First-principles data

formula & space group & system & functional & remark & energy of formation [eV per atom] \\
\hline
monoclinic SnPbBiSbO4Cl2 & Cm & 2/2 superlattice & PBEsol & - & -1.35 \\
rhombohedral Hf3Nb3Si2 & R32 & 1/1 superlattice & HSE06 & doubtful: it includes the strain energy of another functional's geometry & -0.31 \\